Simulation summary

Sc4Ni3C5 [C2/m]
functional: r²SCAN
absorption of a small sphere in water (400 to 700 nm): 19 μm²/μm³
absorption of a small sphere in water (700 to 1350 nm): 6.9 μm²/μm³

tetragonal SrMg₉Ag₂ [I4₁/amd, No. 141]
functional: r²SCAN
absorption of a small sphere in water (400 to 700 nm): 13 μm²/μm³
absorption of a small sphere in water (700 to 1350 nm): 2.8 μm²/μm³

monoclinic Pt₈Zn₂Si [C2/m, No. 12]
functional: r²SCAN
absorption of a small sphere in water (400 to 700 nm): 16 μm²/μm³
absorption of a small sphere in water (700 to 1350 nm): 4.0 μm²/μm³

rhombohedral Hf₂InB [R-3m, No. 166]
functional: r²SCAN
absorption of a small sphere in water (400 to 700 nm): 14 μm²/μm³
absorption of a small sphere in water (700 to 1350 nm): 6.6 μm²/μm³

trigonal Ca₂MgIn₆ [P-3m1, No. 164]
functional: r²SCAN
absorption of a small sphere in water (400 to 700 nm): 12 μm²/μm³
absorption of a small sphere in water (700 to 1350 nm): 3.7 μm²/μm³

antiperovskite Ca₃GeN
functional: r²SCAN
absorption of a small sphere in water (400 to 700 nm): 7.7 μm²/μm³
absorption of a small sphere in water (700 to 1350 nm): 19 μm²/μm³

NdAu2In4 [Pnma]
functional: r²SCAN
absorption of a small sphere in water (400 to 700 nm): 10 μm²/μm³
absorption of a small sphere in water (700 to 1350 nm): 3.7 μm²/μm³

MgPtSn [Pnma]
functional: r²SCAN
absorption of a small sphere in water (400 to 700 nm): 17 μm²/μm³
absorption of a small sphere in water (700 to 1350 nm): 5.2 μm²/μm³

YScCTe [P-3m1]
functional: r²SCAN
absorption of a small sphere in water (400 to 700 nm): 13 μm²/μm³
absorption of a small sphere in water (700 to 1350 nm): 4.1 μm²/μm³

tetragonal BaAcMnO₄ [I4mm, No. 107]
functional: r2SCAN+U
absorption of a small sphere in water (400 to 700 nm): 3.8 μm²/μm³
absorption of a small sphere in water (700 to 1350 nm): 15 μm²/μm³

tetragonal CaAu₆Sn₂ [P4/mmm, No. 123]
functional: r²SCAN
absorption of a small sphere in water (400 to 700 nm): 17 μm²/μm³
absorption of a small sphere in water (700 to 1350 nm): 5.3 μm²/μm³

AgZn3 [P-6m2]
functional: r²SCAN
absorption of a small sphere in water (400 to 700 nm): 8.7 μm²/μm³
absorption of a small sphere in water (700 to 1350 nm): 2.7 μm²/μm³

orthorhombic MgRuGa [Amm2, No. 38]
functional: r²SCAN
absorption of a small sphere in water (400 to 700 nm): 18 μm²/μm³
absorption of a small sphere in water (700 to 1350 nm): 6.4 μm²/μm³

rhombohedral Pd₃RhTe₆ [R3, No. 146]
functional: r²SCAN
absorption of a small sphere in water (400 to 700 nm): 18 μm²/μm³
absorption of a small sphere in water (700 to 1350 nm): 5.8 μm²/μm³

monoclinic Ca₃Au₄Ga₇ [C2/m, No. 12]
functional: r²SCAN
absorption of a small sphere in water (400 to 700 nm): 16 μm²/μm³
absorption of a small sphere in water (700 to 1350 nm): 3.2 μm²/μm³

SrMg2PtGe [I4mm]
functional: r²SCAN
absorption of a small sphere in water (400 to 700 nm): 18 μm²/μm³
absorption of a small sphere in water (700 to 1350 nm): 5.9 μm²/μm³

monoclinic SrRhZn₃ [C2/m, No. 12]
functional: r²SCAN
absorption of a small sphere in water (400 to 700 nm): 28 μm²/μm³
absorption of a small sphere in water (700 to 1350 nm): 5.8 μm²/μm³

NbVMo6 [Amm2]
functional: r²SCAN
absorption of a small sphere in water (400 to 700 nm): 10 μm²/μm³
absorption of a small sphere in water (700 to 1350 nm): 3.7 μm²/μm³

V3W [Fm-3m]
functional: r²SCAN
absorption of a small sphere in water (400 to 700 nm): 11 μm²/μm³
absorption of a small sphere in water (700 to 1350 nm): 5.1 μm²/μm³

Ir6Al2B [Fm-3m]
functional: r²SCAN
absorption of a small sphere in water (400 to 700 nm): 8.9 μm²/μm³
absorption of a small sphere in water (700 to 1350 nm): 5.7 μm²/μm³

cubic TiRhIrIn [F-43m, No. 216]
functional: r²SCAN
absorption of a small sphere in water (400 to 700 nm): 8.0 μm²/μm³
absorption of a small sphere in water (700 to 1350 nm): 4.4 μm²/μm³

rhombohedral Na₂Au₃TlAs₂ [R-3m, No. 166]
functional: r²SCAN
absorption of a small sphere in water (400 to 700 nm): 14 μm²/μm³
absorption of a small sphere in water (700 to 1350 nm): 3.3 μm²/μm³

Y8Pt3Se4S [R-3m]
functional: r²SCAN
absorption of a small sphere in water (400 to 700 nm): 14 μm²/μm³
absorption of a small sphere in water (700 to 1350 nm): 17 μm²/μm³

tetragonal Ti₅Mo₄Zn [P4/mmm, No. 123]
functional: r²SCAN
absorption of a small sphere in water (400 to 700 nm): 13 μm²/μm³
absorption of a small sphere in water (700 to 1350 nm): 4.9 μm²/μm³

tetragonal CmIn [P4/mmm, No. 123]
functional: r²SCAN
absorption of a small sphere in water (400 to 700 nm): 16 μm²/μm³
absorption of a small sphere in water (700 to 1350 nm): 5.3 μm²/μm³

tetragonal Nb₅Si₂P [I4/mcm, No. 140]
functional: r²SCAN
absorption of a small sphere in water (400 to 700 nm): 14 μm²/μm³
absorption of a small sphere in water (700 to 1350 nm): 5.5 μm²/μm³

Rh2Zn5 [R-3m]
functional: r²SCAN
absorption of a small sphere in water (400 to 700 nm): 20 μm²/μm³
absorption of a small sphere in water (700 to 1350 nm): 5.6 μm²/μm³

orthorhombic Ca₃Cu₃Zn [Cmcm, No. 63]
functional: r²SCAN
absorption of a small sphere in water (400 to 700 nm): 38 μm²/μm³
absorption of a small sphere in water (700 to 1350 nm): 3.4 μm²/μm³

tetragonal Ca₄SnSb [P4/mmm, No. 123]
functional: r²SCAN
absorption of a small sphere in water (400 to 700 nm): 9.7 μm²/μm³
absorption of a small sphere in water (700 to 1350 nm): 3.1 μm²/μm³

monoclinic Sr₂Al₂Ge₂P [C2/m, No. 12]
functional: r²SCAN
absorption of a small sphere in water (400 to 700 nm): 12 μm²/μm³
absorption of a small sphere in water (700 to 1350 nm): 4.1 μm²/μm³

rhombohedral Ba₂SrPt₇B₂ [R-3m, No. 166]
functional: r²SCAN
absorption of a small sphere in water (400 to 700 nm): 19 μm²/μm³
absorption of a small sphere in water (700 to 1350 nm): 5.0 μm²/μm³

Sc2RhAl [P4/mmm]
functional: r²SCAN
absorption of a small sphere in water (400 to 700 nm): 16 μm²/μm³
absorption of a small sphere in water (700 to 1350 nm): 6.3 μm²/μm³